First-principles data

crystal & symmetry & case & functional & remark & computed band gap [eV] & observed \\
\hline
BeAg2GeSe4 & Aem2 & - & HSE12s & - & 0.00 & - \\
LiNbO2 & P63/mmc & +3% uniaxial strain along [1-100], other dimensions held & B3PW91 & - & 2.58 & - \\
Sr3Ga2Cu2O5Se2 & I4/mmm & [100] axis strained by +1%, remaining dimensions unchanged & GGA-PBEsol & - & 0.00 & - \\
tantalum molybdenum telluride TaMoTe4 & Amm2 & - & DFT-LDA & - & 0.00 & - \\
Cd2Zn4SSe5 & Cm & - & HSE & - & 2.07 & - \\
chalcopyrite ZnSnAs2 & - & - & r²SCAN+D3(BJ) & - & 0.33 & band gap 0.7 eV \\
C27H22N2O & P-1 & pressurized to 3 GPa & r²SCAN+D3(BJ) & doubtful: the cell isn't fully relaxed & 1.96 & - \\
InGeTe3 & P-31m & +1% biaxial strain in (0001), no Poisson relaxation & TASK & - & 1.21 & - \\